When Cd2Hg2MgZnTe6 (C2) is calculated with DFT-LDA (remark: doubtful: it includes the strain energy of another functional's geometry), the energy of mixing from CdHgZnTe3 and CdHgMgTe3 in the Imm2 structure is 0.067 meV/atom.